Computed values

| Formula | Symmetry | System | Functional | Workfunction [eV] |
|---|---|---|---|---|
| orthorhombic TaCuGe (tantalum copper germanide) | Pnma | (001) slab, slab thickness = 14.7 Å | r²SCAN | 4.3 |